First-principles data

c-indium(III) oxide, Na_In center, charge -1, spin 1/2, on the In site with 6 O at a mean 2.18 Å, about C1 symmetry, nucleus: In with 6 O at 2.15 to 2.22 Å, 4.54 Å from the atom with the most spin
functional: HSE06
remark: this charge is never the stable one; the isotropic part lacks core polarization
¹¹⁵In hyperfine A-tensor eigenvalue with the smallest absolute value: -27.6 MHz
intermediate-magnitude principal value of the ¹¹⁵In hyperfine tensor: -31.0 MHz
largest-magnitude principal value of the ¹¹⁵In hyperfine tensor: -31.2 MHz